DFT results

Within PBEsol, the (10-10) surface of anti-CdI2-type Ti2O (space group P-3m1) (12.8 Å film) is found to have a density of states within about 0.2 eV of the Fermi level of 1.027 states/eV per atom.
Within revPBE, the (110) facet of tetragonal TiNi2AuZn2 (space group #99) (8.4-Å-thick slab) is found to have a density of states within about 0.2 eV of the Fermi level of 0.714 states/eV per atom and a largest spin moment on one atom of 0.008 μB.
The (010) facet of orthorhombic MnNiP (space group #62) (6.9-Å-thick slab) was studied in LDA, where its density of states within about 0.2 eV of the Fermi level equals 0.853 states/eV per atom, its spin polarisation near the Fermi level equals -32.59 % and its largest spin moment on one atom equals 2.226 μB.
Within PW91, the (010) facet of monoclinic Ni2Cu3Al5 (space group #8) (4.0-Å-thick slab) is found to have a density of states within about 0.2 eV of the Fermi level of 0.489 states/eV per atom.
Within LDA, a sheet of SnMoS4 (space group Cm) (1 layer) is found to have a density of states within about 0.2 eV of the Fermi level of 0.327 states/eV per atom.
monoclinic Ta3Nb2 (space group #12) was studied in PBEsol, where its density of states within about 0.2 eV of the Fermi level equals 1.301 states/eV per atom.
trigonal NbVN2 (space group #156) was studied in optB88-vdW, where its density of states within about 0.2 eV of the Fermi level equals 0.545 states/eV per atom and its mean Fermi velocity equals 2.695 10⁵ m/s.
The (110) facet of tetragonal Fe2CoNi (space group #123) (6.1-Å-thick slab) was studied in PBEsol (remark: doubtful: the cells may differ in a second way, such as a distortion that only some of them made, so their differences needn't come from the stated change), where its density of states within about 0.2 eV of the Fermi level equals 0.921 states/eV per atom and its spin polarisation near the Fermi level equals -65.78 %.
The (100) facet of umangite (Cu3Se2) (6.4-Å-thick slab) was studied in PBE, where its density of states within about 0.2 eV of the Fermi level equals 0.797 states/eV per atom.
Within LDA, the (11-20) surface of Li5In4 (space group P-3m1) (9.4 Å film) is found to have a density of states within about 0.2 eV of the Fermi level of 0.336 states/eV per atom.
Within PBE, a thin film exposing the (10-10) face of Ta2C (ca. 8 Å thick, outermost tantalum exchanged for tungsten) is found to have a density of states within about 0.2 eV of the Fermi level of 0.639 states/eV per atom.
NiCuAl3 (space group P-3m1) was studied in LDA, where its density of states within about 0.2 eV of the Fermi level equals 0.187 states/eV per atom.
rhombohedral SnSiGe2 (space group #160) was studied in LDA (remark: doubtful), where its density of states within about 0.2 eV of the Fermi level equals 0.056 states/eV per atom.
Within LDA, a 2D sheet of 4H(b)-TaSe2 (2-layer) is found to have a density of states within about 0.2 eV of the Fermi level of 0.678 states/eV per atom.
Within r²SCAN+SOC, tetragonal WSi2 (space group #139) is found to have a density of states within about 0.2 eV of the Fermi level of 0.070 states/eV per atom.
The (100) facet of orthorhombic TiVSi2 (space group #71) (6.8-Å-thick slab) was studied in RPBE, where its density of states within about 0.2 eV of the Fermi level equals 0.788 states/eV per atom.
trigonal VSe2 (space group #164) was studied in r²SCAN, where its density of states within about 0.2 eV of the Fermi level equals 0.434 states/eV per atom, its mean Fermi velocity equals 2.567 10⁵ m/s, its spin polarisation near the Fermi level equals 50.77 % and its largest spin moment on one atom equals 1.200 μB.
Within PBE, CeS (space group Fm-3m) (remark: doubtful) is found to have a density of states within about 0.2 eV of the Fermi level of 2.473 states/eV per atom.
Within PBE, the (001) facet of monoclinic CdSb4 (space group #14) (18.1-Å-thick slab) (remark: doubtful) is found to have a density of states within about 0.2 eV of the Fermi level of 0.107 states/eV per atom.
Heusler LiPd2Ge (space group Fm-3m) was studied in r²SCAN, where its density of states within about 0.2 eV of the Fermi level equals 0.422 states/eV per atom and its mean Fermi velocity equals 7.630 10⁵ m/s.
Within PBE, hexagonal HfZrN2 (space group #187) is found to have a density of states within about 0.2 eV of the Fermi level of 0.270 states/eV per atom, a shear modulus (Hill average) of 151.7 GPa, a Young's modulus (Hill average) of 379.6 GPa, an elastic constant C11 of 494.6 GPa, an elastic constant C12 of 143.3 GPa and an elastic constant C13 of 120.0 GPa.
Within PBEsol, the (110) facet of γ''-FeN (22.1-Å-thick slab) (remark: doubtful) is found to have a density of states within about 0.2 eV of the Fermi level of 0.629 states/eV per atom.
Within PBE, the (100) surface of YPtGa3 (space group I-4m2) (8.1 Å film) is found to have a density of states within about 0.2 eV of the Fermi level of 0.464 states/eV per atom.
Within PBEsol, monoclinic CoPtCu5 (space group #8) is found to have a density of states within about 0.2 eV of the Fermi level of 0.716 states/eV per atom, a spin polarisation near the Fermi level of -53.28 % and a largest spin moment on one atom of 1.581 μB.
Within PBE+D4, monoclinic BaCa5 (space group #12) is found to have a density of states within about 0.2 eV of the Fermi level of 1.205 states/eV per atom.
orthorhombic MoFe2B4 (space group #71) was studied in r²SCAN, where its density of states within about 0.2 eV of the Fermi level equals 0.397 states/eV per atom, its spin polarisation near the Fermi level equals -44.73 % and its largest spin moment on one atom equals 1.156 μB.
Within PBE, the (100) facet of tetragonal PtCuAl4 (space group #97) (6.1-Å-thick slab) is found to have a density of states within about 0.2 eV of the Fermi level of 0.456 states/eV per atom.
The (001) facet of rock-salt ZrN (space group #225) (13.8-Å-thick slab) was studied in LDA, where its density of states within about 0.2 eV of the Fermi level equals 0.309 states/eV per atom.
The (110) facet of tetragonal InLiO (space group #123) (6.2-Å-thick slab) was studied in WC, where its density of states within about 0.2 eV of the Fermi level equals 0.169 states/eV per atom.
Within PBE, the (110) facet of tetrataenite (NiFe) (5.2-Å-thick slab) is found to have a density of states within about 0.2 eV of the Fermi level of 0.999 states/eV per atom and a largest spin moment on one atom of 3.068 μB.
Within PBE, the (010) facet of orthorhombic TaWMo (space group #42) (6.9-Å-thick slab) is found to have a density of states within about 0.2 eV of the Fermi level of 0.972 states/eV per atom.
The (010) surface of Th2SiGe (space group Pmc21) (17.6 Å film) was studied in PBEsol, where its density of states within about 0.2 eV of the Fermi level equals 0.795 states/eV per atom.